Task: estimate the ωB97M-V//ωB97X-D3(BJ) result for the gas-phase ion-pair formation e⁻ + AlMe(vinyl) → AlMe⁺ + C2H3⁻ + e⁻ (remark: not checked against measurements).
Answer: thermodynamic threshold (T = 0 K) 9.15 eV

Task: estimate the r²SCAN result for an O atom (bonded to 2 In and 1 Zn at 1.86 to 2.10 Å) in low-density non-crystalline InGaZnO4 (mass density 5.53 g/cm³) (non-defective cell, melt-quench realization 5) (remark: such values missed their lab check; a learned potential made the glass).
Answer: NQCC C_Q for ¹⁷O 4.58 MHz and asymmetry parameter η of the electric field gradient tensor 0.57

Q: What does TASK on r2SCAN+rVV10 geometries give for a shorted PbTiO3-based FeCAP (P4mm phase, (001) orientation) with Pt(001) electrodes (17 cation planes thick, ending in TiO2, fcc Pt strained to fit the film, abrupt single-domain model, with Zr in place of all the outermost cations at its top interface, polarized away from the top interface) (remark: not checked against measurements)?
A: The top-interface n-type SBH change from its stoichiometric value is -0.36 eV.

Q: What does a mean-field microkinetic model on RPBE//rev-vdW-DF2 (worse than guessing on published processes) give for thermal ALD of RhSi on Si-terminated MnP-type RhSi(011) (axes b < a < c) from Rh(acac)3, then SiH4, then H2 (doses: 10 Pa for 2 s then 100 Pa for 10 s then 100 Pa for 10 s, with 5 s purges, acac: acetylacetonate) (remark: this model missed its lab check; growth from the precursor alone may be false; the model has no sink for the precursor's carbon, so any that stays limits growth; no growth of RhSi; that may be false, as this functional puts deposition too far uphill)?
A: The net areal density of Rh atoms added per cycle at 100 °C is 0.00 atoms/nm², the net areal density of Si atoms added per cycle at 100 °C is 0.00 atoms/nm², the net areal density of Rh atoms added per cycle at 200 °C is 0.00 atoms/nm², the net areal density of Si atoms added per cycle at 200 °C is 0.00 atoms/nm², the net areal density of Rh atoms added per cycle at 300 °C is 0.00 atoms/nm² and the net areal density of Si atoms added per cycle at 300 °C is 0.00 atoms/nm².

Q: What does transition-state theory on rev-vdW-DF2//r2SCAN+rVV10 give for the reaction O-[C3H9Si]* + Hf(NMe2)4 → O-Hf(NMe2)3* + [C3H9Si]NMe2 (Hf(NMe2)4 = tetrakis(dimethylamido)hafnium) at a full inhibitor layer of (dimethylamino)trimethylsilane (bound by SiMe3(NMe2) + H* → SiC3H9* + C2H7N; 2.5 per nm²) on disordered RuO2/Ru(0001) with 3.8 OH nm⁻², a stand-in for ruthenium's native oxide (1.57 nm² surface unit cell, gas-phase pressure of 10 Pa) (remark: not checked against measurements; a structure isn't fully relaxed; an upper limit; from a constrained structure, not a true saddle; its electronic state is in doubt; one patch of a glass that a learned potential made; the final products' energy is unknown; the true top may be higher; with estimated vibrations)?
A: The log10 of net reaction events per site per second at 150 °C, disregarding competing reactions is -29.2, the log10 of net reaction events per site per second at 250 °C, disregarding competing reactions is -24.6 and the log10 of net reaction events per site per second at 350 °C, disregarding competing reactions is -21.5.

Q: What does r2SCAN+rVV10 give for a surface Ru atom (bonded to 9 Ru, and to Cl and Si of the adsorbate; level with the adsorbate-free surface's top heavy atom) beside reacted SiHCl3 (split into Cl2Si (on Ru), H (on Ru) and Cl (on Ru)) on bare Ru(0001) (coverage 0.99 per nm²) (remark: other products may be lower)?
A: The Ru-Ru bond length (min) is 2.59 Å, the Ru-Ru bond length (max) is 2.77 Å, the interatomic distance of the Ru-Cl bond (substrate to adsorbate) is 2.52 Å and the interatomic distance of the Ru-Si bond (substrate to adsorbate) is 2.91 Å.

Q: What does rev-vdW-DF2 give for the reaction CH3O* + NH3* → CH3OH* + NH2* on N-terminated ε-TaN(10-11) (remark: not checked against measurements)?
A: The ΔE_r (each adsorbed species calculated separately) is 0.58 eV.

Task: estimate the r2SCAN on r2SCAN+rVV10 geometries result for the reaction Mg-O + H2O → Mg-OH + H-O of one molecule with one Mg-O bond in amorphous MgAl2O4 network (at the bond with the lowest-energy activated complex found) (remark: barely checked against measurements; a learned potential made the glass; probably about 0.2 eV too low, to judge by coupled cluster on molecules; the search is unsure in glasses with a metal; the molecule may have easier ways to react).
Answer: activation energy relative to the molecule's lowest-energy state next to the bond 0.02 eV

Q: What does ωB97X-D3(BJ) give for gaseous (COF)2⁺ (doublet, cation of: oxalyl fluoride)?
A: The zero-point energy correction is 0.600 eV, the ω_min (harmonic) is 33 cm^-1 and the highest harmonic vibrational frequency is 1970 cm^-1.

Task: estimate the transition-state theory on rev-vdW-DF2//r2SCAN+rVV10 result for the reaction MoCl5 → MoCl4* + Cl* at a full inhibitor layer of 1,2,4-triazole (bound by triazole → C2H3N3*; 2.6 per nm²) on clean Mo(110) (1.54 nm² surface unit cell, gas-phase pressure of 10 Pa) (remark: not checked against measurements; an upper limit; with estimated vibrations).
Answer: lg of the reactive collision probability at the surface at 400 °C 0.0

Task: estimate the ωB97X-D3(BJ) result for gaseous SiCl2(NCMe)⁻ (doublet, in loosely held pieces, anion of: (acetonitrile)dichlorosilicon).
Answer: zero-point energy correction 1.322 eV

Q: What does r2SCAN+rVV10 give for the reaction Si-CH3 + NH3 → Si-NH2 + CH4 of one molecule with one Si-CH3 bond in hydrogenated amorphous silicon carbon nitride (SiCN:H) with 39 at.% H (model composition Si36N22C28H54) (for one representative 1.87 Å Si–C bond, attacked Si coordinated by 1 N and 3 C, leaving C by 3 H and 1 Si, at 105°, 113° and 116° to the breaking bond) (remark: the glass is a bond-switching model)?
A: The ZPVE contribution to the reactant-complex energy (w.r.t. the infinitely separated molecule and glass) is 0.13 eV, the zero-point vibrational energy (ZPVE) correction to the saddle-point energy relative to the free molecule and the gas-free glass is -0.02 eV and the zero-point energy correction to the energy of reaction (from the gas-phase molecule and the empty glass, with the by-product released as free gas) is 0.00 eV.

Task: estimate the r²SCAN result for fluorine incorporated in place of oxygen in the amorphous In2O3 network (O site, d(In–O) = 2.09, 2.10, 2.17 Å in the defect-free cell, E_F = E_CBM, chemical potentials from ½F2 and ½O2) (remark: a learned potential made the glass; not checked against measurements; one site in one model).
Answer: ΔE_f (charge +1) -1.82 eV

Q: What does transition-state theory on r2SCAN-D4//PBE0-D3(BJ) give for the gas-phase reaction InMe2(OiPr) + NH3 → InMe2(NH2) + iPrOH (remark: not checked against measurements; the saddle lies below the separated products; the reactants first form a complex; the barrier from the reactants' complex may be much higher)?
A: The base-10 logarithm of the per-molecule reaction rate in s⁻¹ at 200 °C and p(co-reactant) = 100 Pa is 5.0, the base-10 logarithm of the per-molecule reaction rate in s⁻¹ at 300 °C and p(co-reactant) = 100 Pa is 5.3 and the base-10 logarithm of the per-molecule reaction rate in s⁻¹ at 400 °C and p(co-reactant) = 100 Pa is 4.8.

Q: What does r²SCAN give for Tl interstitial in hydrogenated amorphous silicon nitride (a-SiN:H, 20 at.% H) (charge state q = +2, lowest-energy site per supercell, averaged over supercells) (remark: this method missed its lab check; the glass is a bond-switching model; charge or spin leaves the guest in some cells; the guest binds to a flaw of the glass in some cells)?
A: The minimum interatomic distance to Tl is 2.77 Å.

Q: What does HSE06 on r2SCAN geometries give for the Frank partial of vacancy type in CdTe [F-43m] (Burgers vector 1/3⟨111⟩, line along ⟨110⟩, fault plane (111), lowest core structure found, dipole array with cores 22 Å apart) (remark: this method missed its lab check)?
A: The topmost filled level over both cores, measured from the top of the bulk valence band, at a bulk gap of 1.52 eV is 0.86 eV and the LUMO energy above the bulk valence-band edge, both cores considered, with a bulk bandgap of 1.52 eV is 1.51 eV.